Calculated properties

the 8-formula-unit CaTiO3 perovskite supercell with 4 Bi substituted for Ca and 4 Sc for Ti (single SQS, unstressed, space group Cc (No. 9), a ≤ b ≤ c (pseudocubic), single-domain, T = 0 K, strain held fixed) was studied in LDA (remark: the same calculation in r2SCAN+rVV10 missed its lab check; the perovskite cell's tilts and polarity may come from its cation order; the cell is polar, so this may be a frozen ferroelectric's response; r2SCAN+rVV10 overestimates undoped CaTiO3's permittivity), where its permittivity between fields of ±1 MV/cm (along c) equals 57.0, its polarization induced by 1 MV/cm (along c, in the stiffer sense) equals 4.80 μC/cm², its energy density stored at 1 MV/cm (along c, in the stiffer sense) equals 2.39 J/cm³, its polarization induced by 1 MV/cm (along c, in the softer sense) equals 5.11 μC/cm² and its energy density stored at 1 MV/cm (along c, in the softer sense) equals 2.59 J/cm³. Within transition-state theory on RPBE with r2SCAN+rVV10's prefactor, H/Nb(100) (single adatom) (remark: the same calculation in r2SCAN+rVV10 missed its lab check on barriers) is found to have a rate per path of hopping in the easiest direction (25 °C) of 7.7e+08 s⁻¹, a rate per path of hopping in the easiest direction (100 °C) of 5.4e+09 s⁻¹, a rate per path of hopping in the easiest direction (250 °C) of 5.3e+10 s⁻¹ and a rate per path of hopping in the easiest direction (400 °C) of 1.9e+11 s⁻¹. Interstitial Ag in Cu2O [Pn-3m] was studied in r2SCAN (remark: this charge state isn't settled), where its distance from the Ag atom to its nearest neighbour, Cu (charge 0) equals 2.46 Å. Within r2SCAN+rVV10, the reaction AlMe3 → AlMe2* + Me* (dissociative adsorption) on clean (110) surface of GaAs (periodic surface cell, 1.35 nm²) is found to have a Bader charge of the reacting Ga atom at the transition state of 0.89 e, a Bader charge of the reacting As atom at the transition state of -1.18 e, a Bader charge of the reacting Al atom at the transition state of 2.30 e and a Bader charge of the reacting C atom at the transition state of -0.51 e. Within r2SCAN, H interstitial near the Si(111) interface with Si3N4 (1.3 Å deep in the amorphous Si3N4 measured from interface #2, number of N bonds 1 for charge +1 e and 1 for charge -1 e) (remark: one site in one model; its rebonding leaves an atom further out short of a bond; the H stays a proton, with its electrons on the stack's own atoms; the same calculation in HSE06 missed its lab check) is found to have a transition level above valence band of Si (+1/0) of 0.60 eV. An O atom (bonded to 3 In; 2.90 Å from the defect) at an O vacancy with one H 2.7 Å away (charge -1; as H on metal; the missing O was bonded to 3 In; the metals nearest to the vacant site are Ga at 1.6 Å, In at 2.1 Å, In at 2.1 Å, In at 2.2 Å and In at 3.9 Å) in non-crystalline In–Ga–Zn oxide with [In]:[Ga]:[Zn] = 10:1:1 was studied in HSE06 on r2SCAN geometries (remark: such values missed their lab check; a learned potential made the glass; it may ionize in a larger cell; metals trap two of the electrons, and in HSE06 such forms are almost never as stable as charge +1), where its quadrupole coupling C_Q of ¹⁷O equals 4.60 MHz. Within r2SCAN with HSE06 band edges, a nickel substitutional on zinc in ordered ZnSe0.25S0.75 [P-43m] (chemically ordered alloy) (remark: this method missed its lab check) is found to have a highest stable charge of 1 e and a lowest stable charge of -1 e. Within transition-state theory with Eckart tunneling on ωB97M-V//ωB97X-D3(BJ), the gas-phase protolysis Al(CH3)2Cl + HBr → Al(CH3)BrCl + CH4 (remark: this method missed its lab check on rates) is found to have a log10 of the reaction probability per collision (100 °C, high-pressure limit) of -5.6, a log10 of the reaction probability per collision (200 °C, high-pressure limit) of -5.3, a log10 of the reaction probability per collision (300 °C, high-pressure limit) of -5.0 and a log10 of the reaction probability per collision (400 °C, high-pressure limit) of -4.8. Within a mean-field microkinetic model on optB88-vdW//rev-vdW-DF2 (worse than guessing on published processes), thermal ALD of Rh on Rh(111) from RhH(PF3)4, then H2 (doses: 10 Pa for 2 s then 100 Pa for 10 s, with 5 s purges) (remark: this model missed its lab check; unlimited, CVD-like growth from an endless supply of gas, with solid Rh2P favoured; not yet steady) is found to have a net Rh growth per cycle (100 °C) of 0.18 atoms/nm². Pt(CH2CCH2)(ads) → Pt(ads) + CH2CCH2(ads) on Pt(111) was studied in harmonic transition-state theory on rev-vdW-DF2 (remark: this method missed its lab check on barriers; the saddle has no imaginary mode on a rigid slab), where its log10 of the forward rate constant in s⁻¹ (200 °C) equals 5.9, its log10 of the forward rate constant in s⁻¹ (300 °C) equals 7.2, its log10 of the forward rate constant in s⁻¹ (400 °C) equals 8.0 and its log10 of the backward rate constant in s⁻¹ (300 °C, per site at unit coverages) equals 9.5. Within PW6B95-D3(BJ)//ωB97X-D3(BJ), the entrance complex for the Ga(CH3CH)(C2H5)2 + CHF3 abstraction channel of the gas-phase Ga(C2H5)3 + CF3 reaction (S = 1/2) (remark: not checked against measurements) is found to have an enthalpy at 298 K relative to the separated reactants of -70.2 kJ/mol. The bound S–vacancy pair, with the vacancy on the Si site, in IrSi [Pnma] (sulfur with 6 Ir and 2 Si in its coordination shell) was studied in r2SCAN (remark: not checked against measurements), where its binding energy of interstitial S to the vacancy (positive if they attract, without zero-point energy) equals 4.52 eV and its binding energy of interstitial S to the vacancy (positive if they attract, with zero-point energy) equals 4.55 eV.